{"formula": "CoSi2", "sg": "Fm-3m", "case": "randomly placed Ar atoms on Co sites, 2.9 per 100 lattice sites, or 9% of the Co sites", "xc": "PBEsol", "remark": "many defects may have changed form on relaxing", "density of states at the Fermi level [states/(eV atom)]": 0.26}